Simulation summary

Cs2Al2O(AsO4)2 in P-1 by DFT (r2SCAN) => density of states effective mass for electrons 0.49 m_0, effective density of states at the conduction band edge at room temperature 8.5e+18 per cm³, E_CB2 − E_CB1 1.62 eV, hole effective mass mp* 13 m_0, m*_DOS,h 15 m_0, Nv at room temperature 1.4e+21 per cm³
orthorhombic CaCr2S4 in Imma, #74 by DFT (r2SCAN) => density of states effective mass for electrons 0.38 m_0, effective density of states at the conduction band edge at room temperature 5.9e+18 per cm³, splitting between the lowest CB and the next like-spin CB 0.13 eV, ΔE from CBM to opposite-spin CBM 0.13 eV, hole effective mass mp* 2.2 m_0, m*_DOS,h 3.1 m_0
orthorhombic Li2SnTeO6 in Pnn2, #34 by DFT (r2SCAN) => density of states effective mass for electrons 0.46 m_0, effective density of states at the conduction band edge at room temperature 7.7e+18 per cm³, E_CB2 − E_CB1 1.59 eV, hole effective mass mp* 2.8 m_0, m*_DOS,h 3.8 m_0, Nv at room temperature 1.8e+20 per cm³
monoclinic ScSbO3 in C2/c, #15 by DFT (r2SCAN) => density of states effective mass for electrons 0.74 m_0, effective density of states at the conduction band edge at room temperature 1.6e+19 per cm³, E_CB2 − E_CB1 0.31 eV, hole effective mass mp* 3.1 m_0, m*_DOS,h 8.9 m_0, Nv at room temperature 6.6e+20 per cm³